Simulation summary

r2SCAN with semicore states run on a-In–Ga–Zn–O with cation ratio In:Ga:Zn = 5:1:6, O atom (bonded to 3 In and 1 Zn at 2.04 to 2.22 Å), melt-quench model no. 5, without defects (remark: such values missed their lab check; a learned potential made the glass) finished: quadrupole coupling C_Q of ¹⁷O = 2.41 MHz
DFT-r2SCAN run on a-In–Ga–Zn–O with cation ratio In:Ga:Zn = 2:1:2, O atom (bonded to 4 In; 3.89 Å from the defect) at interstitial H (charge +1; as a hydroxyl; nearest metals In at 2.6 Å, In at 2.7 Å, Ga at 2.7 Å, In at 2.8 Å and In at 3.0 Å) (remark: such values missed their lab check; a learned potential made the glass) finished: quadrupole coupling C_Q of ¹⁷O = -2.82 MHz, field-gradient asymmetry η = 0.74
DFT-r2SCAN run on amorphous oxide of In and Zn in the atomic ratio 1:5, O atom (bonded to 3 In and 1 Zn; 3.56 Å from the defect) at an O vacancy with one H 3.5 Å away (charge -1; as H on metal; the missing O was bonded to 1 In and 3 Zn; the metals nearest to the vacant site are In at 1.6 Å, Zn at 1.9 Å, Zn at 2.6 Å, Zn at 2.6 Å and Zn at 3.0 Å) (remark: such values missed their lab check; a learned potential made the glass; metals trap two of the electrons, and in HSE06 such forms are almost never as stable as charge +1; includes a lasting rearrangement of the glass) finished: quadrupole coupling C_Q of ¹⁷O = -1.56 MHz, field-gradient asymmetry η = 0.78
LAK on r2SCAN geometries run on a-In–Ga–Zn–O with cation ratio In:Ga:Zn = 3:2:1, O atom (bonded to 2 In, 1 Ga and 1 Zn; 2.79 Å from the defect) at interstitial H (charge -1; as H on metal; nearest metals Zn at 1.8 Å, In at 1.8 Å, In at 2.7 Å, Zn at 3.3 Å and Zn at 3.3 Å) (remark: such values missed their lab check; a learned potential made the glass; usually not the lowest form at this charge) finished: quadrupole coupling C_Q of ¹⁷O = 1.42 MHz
HSE06 on r2SCAN geometries run on a-In–Ga–Zn–O with cation ratio In:Ga:Zn = 1:3:2, O atom (bonded to 1 In, 2 Ga and 1 Zn; 3.26 Å from the defect) at an O vacancy holding one H (charge +1; as H on metal; the missing O was bonded to 2 In, 1 Ga and 1 Zn; nearest metals In at 2.0 Å, Zn at 2.1 Å, In at 2.4 Å, Ga at 3.0 Å and Ga at 3.3 Å) (remark: such values missed their lab check; a learned potential made the glass; the sign means little, as η is near 1) finished: quadrupole coupling C_Q of ¹⁷O = -2.56 MHz
HSE06 on r2SCAN geometries run on amorphous oxide of Ga and Zn in the atomic ratio 1:2, O atom (bonded to 3 Zn; 3.08 Å from the defect) at an O vacancy (charge +2; the missing O was bonded to 1 Ga and 3 Zn; nearest metals Zn at 2.5 Å, Zn at 2.7 Å, Zn at 2.8 Å, Zn at 2.9 Å and Ga at 3.0 Å) (remark: such values missed their lab check; a learned potential made the glass; includes a lasting rearrangement of the glass) finished: quadrupole coupling C_Q of ¹⁷O = 4.40 MHz
LAK on r2SCAN geometries run on amorphous oxide of In and Ga in the atomic ratio 1:2, O atom (bonded to 3 Ga at 1.84 to 1.91 Å), melt-quench model no. 5, without defects (remark: such values missed their lab check; a learned potential made the glass) finished: quadrupole coupling C_Q of ¹⁷O = 5.78 MHz
LAK on r2SCAN geometries run on amorphous oxide of In and Ga in the atomic ratio 1:5, O atom (bonded to 1 In and 2 Ga at 1.86 to 2.07 Å), melt-quench model no. 8, without defects (remark: such values missed their lab check; a learned potential made the glass) finished: quadrupole coupling C_Q of ¹⁷O = 4.74 MHz
LAK on r2SCAN geometries run on amorphous In-Ga-Zn oxide (In:Ga:Zn = 5:1:3), O atom (bonded to 1 In, 1 Ga and 2 Zn; 2.61 Å from the defect) at an O vacancy holding two H (charge +2; as one H on metal and a hydroxyl; the missing O was bonded to 2 In and 2 Zn; nearest metals In at 1.9 Å, Zn at 2.1 Å, Zn at 2.2 Å, In at 2.6 Å and Zn at 3.7 Å) (remark: such values missed their lab check; a learned potential made the glass) finished: quadrupole coupling C_Q of ¹⁷O = 2.63 MHz
LAK on r2SCAN geometries run on a-In–Ga–Zn–O with cation ratio In:Ga:Zn = 2:1:3, O atom (bonded to 1 In, 2 Ga and 1 Zn at 1.90 to 2.32 Å), melt-quench model no. 7, without defects (remark: such values missed their lab check; a learned potential made the glass) finished: quadrupole coupling C_Q of ¹⁷O = -1.51 MHz
HSE06 on r2SCAN geometries run on amorphous oxide of In and Zn in the atomic ratio 1:3, O atom (bonded to 1 In and 2 Zn; 3.90 Å from the defect) at interstitial H (charge -1; as a hydroxyl; nearest metals Zn at 2.4 Å, Zn at 2.4 Å, Zn at 2.7 Å, Zn at 2.8 Å and Zn at 2.9 Å) (remark: such values missed their lab check; a learned potential made the glass; it may ionize in a larger cell; metals trap two of the electrons, and in HSE06 such forms are almost never as stable as charge +1; includes a lasting rearrangement of the glass) finished: quadrupole coupling C_Q of ¹⁷O = 4.69 MHz
LAK on r2SCAN geometries run on a-In–Ga–Zn–O with cation ratio In:Ga:Zn = 10:1:1, O atom (bonded to 4 In; 2.78 Å from the defect) at interstitial H (charge +1; as a hydroxyl; nearest metals Zn at 2.5 Å, In at 2.7 Å, In at 2.8 Å, In at 2.8 Å and In at 3.4 Å) (remark: such values missed their lab check; a learned potential made the glass) finished: quadrupole coupling C_Q of ¹⁷O = 2.98 MHz
HSE06 on r2SCAN geometries run on amorphous oxide of Ga and Zn in the atomic ratio 1:5, O atom (bonded to 2 Ga and 1 Zn; 3.95 Å from the defect) at interstitial H (charge -1; as H on metal; nearest metals Zn at 1.6 Å, Zn at 1.7 Å, Zn at 2.8 Å, Zn at 3.1 Å and Zn at 3.2 Å) (remark: such values missed their lab check; a learned potential made the glass; usually not the lowest form at this charge; includes a lasting rearrangement of the glass) finished: quadrupole coupling C_Q of ¹⁷O = 4.59 MHz
LAK on r2SCAN geometries run on amorphous oxide of In and Zn in the atomic ratio 1:2, O atom (bonded to 2 In and 2 Zn; 2.41 Å from the defect) at interstitial H (charge -1; as H on metal; nearest metals Zn at 1.8 Å, In at 1.9 Å, In at 2.3 Å, Zn at 2.8 Å and Zn at 3.2 Å) (remark: such values missed their lab check; a learned potential made the glass; usually not the lowest form at this charge; includes a lasting rearrangement of the glass) finished: quadrupole coupling C_Q of ¹⁷O = 2.69 MHz
LAK on r2SCAN geometries run on amorphous Ga-Zn oxide (Ga:Zn = 2:1), O atom (bonded to 3 Ga; 2.25 Å from the defect) at interstitial H (charge -1; as a hydroxyl; nearest metals Ga at 2.4 Å, Zn at 2.5 Å, Zn at 2.7 Å, Ga at 3.2 Å and Ga at 3.2 Å) (remark: such values missed their lab check; a learned potential made the glass; metals trap two of the electrons) finished: quadrupole coupling C_Q of ¹⁷O = 5.46 MHz
LAK on r2SCAN geometries run on a-In–Ga–Zn–O with cation ratio In:Ga:Zn = 1:3:6, O atom (bonded to 1 In, 1 Ga and 1 Zn at 1.85 to 2.13 Å), melt-quench model no. 7, without defects (remark: such values missed their lab check; a learned potential made the glass) finished: quadrupole coupling C_Q of ¹⁷O = 3.03 MHz
HSE06 on r2SCAN geometries run on amorphous oxide of Ga and Zn in the atomic ratio 1:1, O atom (bonded to 3 Zn; 3.15 Å from the defect) at an O vacancy (charge 0; the missing O was bonded to 1 Ga and 2 Zn; nearest metals Ga at 1.5 Å, Zn at 1.6 Å, Zn at 1.8 Å, Zn at 2.9 Å and Zn at 3.8 Å) (remark: such values missed their lab check; a learned potential made the glass) finished: quadrupole coupling C_Q of ¹⁷O = 5.63 MHz
DFT-r2SCAN run on a-In–Ga–Zn–O with cation ratio In:Ga:Zn = 1:2:1, O atom (bonded to 1 Ga and 2 Zn; 3.99 Å from the defect) at an O vacancy (charge 0; the missing O was bonded to 1 In, 1 Ga and 1 Zn; nearest metals Ga at 1.6 Å, Zn at 1.8 Å, In at 2.5 Å, Zn at 3.2 Å and Ga at 3.3 Å) (remark: such values missed their lab check; a learned potential made the glass) finished: quadrupole coupling C_Q of ¹⁷O = 5.23 MHz, field-gradient asymmetry η = 0.15
LAK on r2SCAN geometries run on amorphous In-Zn oxide (In:Zn = 1:1), O atom (bonded to 1 In and 2 Zn at 1.89 to 2.06 Å), defect-free, quenched sample 5 (remark: such values missed their lab check; a learned potential made the glass) finished: quadrupole coupling C_Q of ¹⁷O = -2.99 MHz
LAK on r2SCAN geometries run on a-In–Ga–Zn–O with cation ratio In:Ga:Zn = 1:4:1, O atom (bonded to 2 Ga and 1 Zn at 1.81 to 2.07 Å), melt-quench model no. 5, without defects (remark: such values missed their lab check; a learned potential made the glass) finished: quadrupole coupling C_Q of ¹⁷O = -4.46 MHz
HSE06 on r2SCAN geometries run on a-In–Ga–Zn–O with cation ratio In:Ga:Zn = 1:1:4, O atom (bonded to 1 In, 1 Ga and 1 Zn; 3.22 Å from the defect) at an O vacancy holding one H (charge +1; as H on metal; the missing O was bonded to 1 In and 3 Zn; nearest metals Zn at 1.8 Å, Zn at 1.8 Å, Zn at 2.0 Å, In at 2.4 Å and Ga at 3.6 Å) (remark: such values missed their lab check; a learned potential made the glass) finished: quadrupole coupling C_Q of ¹⁷O = 3.72 MHz
HSE06 on r2SCAN geometries run on amorphous In-Ga oxide (In:Ga = 2:1), O atom (bonded to 4 In; 3.26 Å from the defect) at interstitial H (charge -1; as H on metal; nearest metals In at 1.7 Å, Ga at 2.6 Å, In at 2.8 Å, In at 3.0 Å and In at 3.4 Å) (remark: such values missed their lab check; a learned potential made the glass; usually not the lowest form at this charge; includes a lasting rearrangement of the glass) finished: quadrupole coupling C_Q of ¹⁷O = 4.06 MHz
DFT-r2SCAN run on amorphous oxide of Ga and Zn in the atomic ratio 5:1, O atom (bonded to 2 Ga and 1 Zn; 3.24 Å from the defect) at an O vacancy (charge 0; the missing O was bonded to 2 Ga and 1 Zn; nearest metals Ga at 1.3 Å, Zn at 1.8 Å, Ga at 2.4 Å, Ga at 2.9 Å and Zn at 3.5 Å) (remark: such values missed their lab check; a learned potential made the glass) finished: quadrupole coupling C_Q of ¹⁷O = 5.93 MHz, field-gradient asymmetry η = 0.48
LAK on r2SCAN geometries run on amorphous In2O3 (a-In2O3), O atom (bonded to 3 In at 2.09 to 2.16 Å) (the lower in coupling of 2 such), melt-quench model no. 7, without defects (remark: such values missed their lab check; a learned potential made the glass; the sign means little, as η is near 1) finished: quadrupole coupling C_Q of ¹⁷O = -3.01 MHz
LAK on r2SCAN geometries run on amorphous In-Zn oxide (In:Zn = 2:1), O atom (bonded to 3 In and 1 Zn at 2.06 to 2.16 Å), defect-free, quenched sample 5 (remark: such values missed their lab check; a learned potential made the glass) finished: quadrupole coupling C_Q of ¹⁷O = 2.06 MHz
r2SCAN with semicore states run on a-In–Ga–Zn–O with cation ratio In:Ga:Zn = 2:3:1, O atom (bonded to 2 Ga and 1 Zn at 1.83 to 1.98 Å), melt-quench model no. 5, without defects (remark: such values missed their lab check; a learned potential made the glass) finished: quadrupole coupling C_Q of ¹⁷O = 6.12 MHz
HSE06 on r2SCAN geometries run on amorphous oxide of In and Zn in the atomic ratio 5:1, O atom (bonded to 1 In and 3 Zn; 3.23 Å from the defect) at an O vacancy (charge 0; the missing O was bonded to 1 In and 2 Zn; nearest metals Zn at 1.6 Å, Zn at 1.6 Å, In at 1.8 Å, In at 3.1 Å and In at 3.6 Å) (remark: such values missed their lab check; a learned potential made the glass) finished: quadrupole coupling C_Q of ¹⁷O = 3.11 MHz
r2SCAN with semicore states run on amorphous Ga2O3 (a-Ga2O3), O atom (bonded to 3 Ga at 1.83 to 1.98 Å), melt-quench model no. 7, without defects (remark: such values missed their lab check; a learned potential made the glass) finished: quadrupole coupling C_Q of ¹⁷O = 4.84 MHz
LAK on r2SCAN geometries run on amorphous oxide of In and Ga in the atomic ratio 1:1, O atom (neighbours Ga at 1.82 Å (which has 4 O), Ga at 1.89 Å (4 O), In at 2.18 Å (6 O); 3.84 Å from the defect) at an O vacancy holding one H (charge +1; as H on metal; the missing O was bonded to 1 In and 2 Ga; nearest metals Ga at 1.6 Å, In at 2.2 Å, Ga at 2.8 Å, In at 3.4 Å and Ga at 3.6 Å) (remark: such values missed their lab check; a learned potential made the glass; includes a lasting rearrangement of the glass) finished: quadrupole coupling C_Q of ¹⁷O = 3.37 MHz, field-gradient asymmetry η = 0.59
LAK on r2SCAN geometries run on amorphous In-Ga-Zn oxide (In:Ga:Zn = 4:1:1), O atom (bonded to 3 In and 1 Zn at 1.93 to 2.29 Å), defect-free, quenched sample 6 (remark: such values missed their lab check; a learned potential made the glass) finished: quadrupole coupling C_Q of ¹⁷O = -2.02 MHz
LAK on r2SCAN geometries run on a-In–Ga–Zn–O with cation ratio In:Ga:Zn = 1:1:2, O atom (bonded to 1 Ga and 2 Zn; 3.76 Å from the defect) at an O vacancy holding one H (charge -1; as H on metal; the missing O was bonded to 1 In, 1 Ga and 1 Zn; nearest metals Ga at 1.7 Å, In at 2.2 Å, Zn at 2.4 Å, Zn at 3.1 Å and Zn at 3.2 Å) (remark: such values missed their lab check; a learned potential made the glass; it may ionize in a larger cell; metals trap two of the electrons, and in HSE06 such forms are almost never as stable as charge +1) finished: quadrupole coupling C_Q of ¹⁷O = 3.82 MHz
LAK on r2SCAN geometries run on a-In–Ga–Zn–O with cation ratio In:Ga:Zn = 2:1:1, O atom (bonded to 1 In, 2 Ga and 1 Zn at 1.96 to 2.16 Å), melt-quench model no. 8, without defects (remark: such values missed their lab check; a learned potential made the glass; the sign means little, as η is near 1) finished: quadrupole coupling C_Q of ¹⁷O = 1.26 MHz